DFT results

crystal & space group & case & theory & remark & result \\
\hline
ordered InP$_{0.2}$As$_{0.8}$ & I$\bar{4}$ & under biaxial strain of +2% in the (001) plane, other dimensions fixed & GFN1-xTB (tight binding) & - & energy relative to the unstrained structure 7.744 meV per atom; avg. in-plane stress (+ = tension) 2.130 GPa \\
Bi2O2Se & I4/mmm & -2.4% uniaxial strain along [001], other dimensions held & DFT (PBEsol) & - & energy relative to the unstrained structure 4.744 meV per atom; axial stress under uniaxial loading (tensile positive) -3.287 GPa \\
Ba$_2$Hf$_2$O$_5$S & I4/mmm & -0.75% [110] uniaxial strain & SevenNet-0 (machine-learned potential) & - & energy relative to the unstrained structure 0.634 meV per atom; axial stress under uniaxial loading (tensile positive) -1.664 GPa \\
beta-Si$_3$N$_4$ & - & +1.5% [0001] uniaxial strain & PET-OMat-S (machine-learned potential) & - & energy relative to the unstrained structure 3.435 meV per atom; axial stress under uniaxial loading (tensile positive) 6.795 GPa \\
SnSi$_3$CGe$_3$ & Cm & +0.75% [010] uniaxial strain & DFT (PBE) & - & energy relative to the unstrained structure 0.417 meV per atom; axial stress under uniaxial loading (tensile positive) 0.963 GPa \\
strontium ruthenium oxide (SrRuO$_3$) & I4/mcm & -2.4% [100] uniaxial strain & SevenNet-0 (machine-learned potential) & - & energy relative to the unstrained structure 2.847 meV per atom; axial stress under uniaxial loading (tensile positive) -3.041 GPa \\
zinc telluride (ZnTe) & F$\bar{4}$3m & (001) in-plane biaxial strain of +2.4% & SevenNet-0 (machine-learned potential) & - & energy relative to the unstrained structure 4.638 meV per atom; avg. in-plane stress (+ = tension) 1.035 GPa \\
ordered In$_{0.25}$Ga$_{0.375}$Al$_{0.375}$N & Cm & ε = +1.5% along [001], all other strain components zero & SevenNet-0 (machine-learned potential) & - & energy relative to the unstrained structure 2.592 meV per atom; axial stress under uniaxial loading (tensile positive) 4.454 GPa \\
barium niobium oxide (Ba$_4$Nb$_2$O$_9$) & P6$_3$/m & (0001) in-plane biaxial strain of +0.8% & DFT (PBEsol) & - & energy relative to the unstrained structure 0.882 meV per atom; avg. in-plane stress (+ = tension) 1.146 GPa \\
2H-AgGaO2 & P63/mmc & -1.2% biaxial strain in the (0001) plane & DFT (PBE) & - & energy relative to the unstrained structure 3.453 meV per atom; avg. in-plane stress (+ = tension) -3.475 GPa \\
ordered Sr$_{0.5}$Ca$_{0.5}$Cd$_2$Sb$_2$ & P$\bar{3}$m1 & (0001) in-plane biaxial strain of -0.5% & WC & doubtful: it includes the strain energy of another functional's geometry & energy relative to the unstrained structure 0.344 meV per atom \\
beta-Lu$_2$Si$_2$O$_7$ & - & (001) in-plane biaxial strain of +2% & SevenNet-l3i5 (machine-learned potential) & - & energy relative to the unstrained structure 6.755 meV per atom; avg. in-plane stress (+ = tension) 4.188 GPa \\
ordered Sn$_{0.5}$Ge$_{0.25}$Si$_{0.25}$O$_2$ & Cmmm & (001) in-plane biaxial strain of +3% & DFT (PBE) & - & energy relative to the unstrained structure 17.91 meV per atom; avg. in-plane stress (+ = tension) 8.328 GPa \\
W2MoO9 & Cmmm & +1% uniaxial strain along [100] & PET-OMat-S (machine-learned potential) & - & energy relative to the unstrained structure 1.635 meV per atom; axial stress under uniaxial loading (tensile positive) 3.349 GPa \\
zinc-blende AlAs & F-43m & -3% uniaxial strain along [111], other dimensions held & MACE-MPA-0 (machine-learned potential) & - & energy relative to the unstrained structure 10.14 meV per atom; axial stress under uniaxial loading (tensile positive) -4.669 GPa \\
BaSrHf2O6 & Cmmm & +0.75% uniaxial strain along [100] & DFT (PBEsol) & - & energy relative to the unstrained structure 0.603 meV per atom; axial stress under uniaxial loading (tensile positive) 2.034 GPa \\